| Formula | Symmetry | Functional | Remark | Top optical phonon [cm⁻¹] |
|---|---|---|---|---|
| HfMnP | No. 129 | PET-OMat-S (machine-learned potential) | without LO-TO splitting | 369 |